Computed values

In7GaAs8 (indium gallium arsenide) in I-4m2 | r²SCAN | cell length a 8.572 Å | cell length c 12.09 Å
Zr-Fe-Zn compound Zr5FeZn4 in P4/mmm | r²SCAN | cell length a 3.305 Å | cell length c 16.50 Å | crystal density 7.127 g cm⁻³ | average nearest-neighbor distance ⟨dNN⟩ 2.849 Å | minimum atomic pair distance r_min 2.795 Å
enargite Cu3AsS4, iodine atom occupying a sulfur lattice site (site 2 of 3), substituted fraction x = 1/16 | r²SCAN | cell length a 7.422 Å | unit cell dimension b 6.461 Å | cell length c 6.260 Å | ⟨d⟩ from the doped site to its 4 NNs 2.725 Å | relative change in volume per atom 3.684 %
V2AlC MAX phase in P63/mmc, Mn substituting for V, 1 in 16 | r²SCAN | cell length a 2.882 Å | cell length c 13.05 Å | ⟨d⟩ from the doped site to its 3 NNs 1.969 Å | relative change in volume per atom -0.650 %
Cu2MoTe4 (copper molybdenum telluride) in P-42m | r²SCAN+rVV10 | cell length a 5.743 Å | cell length c 5.989 Å | crystal density 6.166 g cm⁻³ | average nearest-neighbor distance ⟨dNN⟩ 2.565 Å | average distance from Cu to its 6 nearest neighbors 2.667 Å
Ge2Si in C2 | HSE06 | cell length a 8.282 Å | unit cell dimension b 8.219 Å | cell length c 6.976 Å | crystal density 4.849 g cm⁻³ | average nearest-neighbor distance ⟨dNN⟩ 2.410 Å | cell angle beta (conventional cell) 90.12 degrees
T′-La2CuO4 in I4/mmm, chlorine atom occupying an oxygen lattice site (4-fold site), substituted fraction x = 1/20 | r²SCAN | cell length a 4.042 Å | cell length c 12.65 Å | ⟨d⟩ from the doped site to its 4 NNs 2.690 Å | relative change in volume per atom 2.789 %
ScAgSe2 in P-3m1, Cd substituting for Ag, 1 in 9 | r²SCAN | cell length a 3.899 Å | cell length c 6.633 Å | ⟨d⟩ from the doped site to its 6 NNs 2.856 Å | relative change in volume per atom 0.085 %